DFT results

S diffusion along the coincidence interface of Mo(001) with TiN(001), 8:9 coincidence cell, rotation angle 45°, TiN strained by -0.7% and -0.7% | GGA-PBEsol (remark: the same calculation in r2SCAN missed its lab check; an idealized interface) | migration barrier of the pair of substitutional S and a vacancy on Mo sites (along [010]) 2.04 eV | migration barrier of the pair of substitutional S and a vacancy on Mo sites (along [-100]) 2.04 eV | migration barrier of the S interstitial or interstitialcy (along [010]) 1.46 eV | migration barrier of the S interstitial or interstitialcy (along [-100]) 1.46 eV